DFT results

Within ωB97M-V/SMD//B3LYP-D4, the first TS on the Ge–Sn cleavage pathway for F⁻ attack on the GeSn model cluster GeH<sub>2</sub>(OH)-SnH<sub>3</sub> in aqueous solution (3 further explicit waters, etchant at 1 mol/L, direct path with no adduct; at this point: Ge-F forms, Ge-O forms and Ge-Sn breaks) is found to have a Wiberg bond index of the Ge–Sn bond to the leaving group of 0.48, a net atomic charge of the germanium centre from intrinsic atomic orbitals of 1.04 e, a partial charge on the leaving tin from intrinsic atomic orbital analysis of 0.01 e and a Ge-F Wiberg bond order (forming bond) of 0.56.